When Ga₂AlPN₂ (space group P3m1, No. 156) is calculated with r2SCAN, the electronic density of states near the Fermi level (within about 0.2 eV) is 0.057 states/eV per atom. When ZrGa2Al3 (space group P-4m2) is calculated with r2SCAN, the volume per atom is 18 Å³ per atom. We ran LDA on AgSb₂F₁₂ (space group P1̄, No. 2) and found that its electronic density of states near the Fermi level (within about 0.4 eV) is 0.255 states/eV per atom. When SrMgPt2Sn (space group I-4m2) is calculated with PBEsol, the B_0 is 91 GPa. When Y₂CuZnAs₂O₂ (space group P4̄m2, No. 115) is calculated with MACE-MPA-0 (machine-learned potential), the c44 is 28.38 GPa, the Poisson's ratio (Voigt–Reuss–Hill average) is 0.324, the longitudinal sound velocity v_l (polycrystalline) is 4.867 km s⁻¹, the transverse acoustic velocity v_T in polycrystalline form is 2.483 km s⁻¹ and the θ_D from elastic constants is 323.9 K. We ran PBEsol on TiCu₃In₂ (space group P4/mmm, No. 123) and found that its lowest zone-center optical phonon frequency (negative if imaginary) is 69.67 cm⁻¹. We ran PBEsol on Ba6SrCa2Zn3 (space group Cmm2) (-1.5% biaxial strain in the (001) plane) (remark: without LO-TO splitting) and found that its maximum zone-center phonon frequency (no LO-TO splitting) is 148 cm⁻¹. When BaRu2Sn2 (space group I4/mmm) is calculated with r2SCAN, the theoretical density is 7.892 g/cc, the nearest-neighbor distance averaged over all atoms is 2.812 Å, the lattice parameter along the a axis is 4.665 Å, the c is 11.16 Å and the mean bond length between the Ru site and its 4 nearest neighbours is 2.606 Å. When Pd₃PtAg₂S₆ (space group P3̄m1, No. 164) (under an applied pressure of 8 GPa) is calculated with B1WC, the volume per atom is 16 Å³ per atom. When BaGa₂H₂ (space group P3̄m1, No. 164) is calculated with mBEEF, the E_f is -0.5 eV/atom. We ran BEEF-vdW on HgGaAsS (space group R3m) and found that its calculated bandgap energy is 0.0 eV. When K2NaInI4 (space group P2/m) (-0.75% uniaxial strain along [010]) is calculated with HISS+SOC, the calculated smallest direct gap is 3.681 eV. When Ga₂Al₂Te₃S₃ (space group Cm, No. 8) is calculated with HSE06+D3(BJ), the B_0 is 43 GPa. When ordered Mg₀.₂Cd₀.₈S (space group I4̄, No. 82) is calculated with PBEsol+D3(BJ), the calculated bandgap energy is 1.4 eV. When Zn₂Cd₃SSe₄ (space group Imm2, No. 44) is calculated with PBEsol, the hole effective mass (harmonic mean over directions) is 0.200 m_e, the VRH shear modulus G is 20.22 GPa, the Hill Young's modulus E_H is 54.36 GPa, the Poisson's ratio (Voigt–Reuss–Hill average) is 0.344 and the longitudinal sound velocity v_l (polycrystalline) is 3.966 km s⁻¹. We ran PBEsol on InAl₂PAs₂ (space group Cm, No. 8) and found that its calculated smallest direct gap is 1.265 eV.